- GaSb (space group F-43m), intrinsic stacking fault (ISF) on (111), εxx = εyy = +2%, with x and y in the plane: DFT-r2SCAN normal displacement across the fault (positive for expansion) 0.044 Å, electron potential-energy step across the fault, towards the cation face -0.009 eV